Computed values

Crystal	Symmetry	Theory	Calculated energy band gap [eV]
HgZn3S4	Cm	HSE06@PBE	2.1